DFT results

crystal  system  theory  remark  onset of the O K-edge absorption (where the cross-section reaches 0.25 Mb) [eV]  centroid of the O K-edge absorption (over 528 to 548 eV) [eV]  peak energy of the O K-edge absorption (1st of 3 peaks) [eV]  peak energy of the O K-edge absorption (2nd of 3 peaks) [eV]  peak energy of the O K-edge absorption (3rd of 3 peaks) [eV]
amorphous InGaZnO4  O atom (neighbours Ga at 1.84 Å (which has 5 O), Zn at 2.05 Å (6 O), In at 2.09 Å (5 O)), defect-free, quenched sample 2, 1 eV broadening, energy scale calibrated to ZnO's measured peak  r2SCAN with a full core hole  such values missed their lab check; a learned potential made the glass  531.59  538.61  534.6  539.3  542.7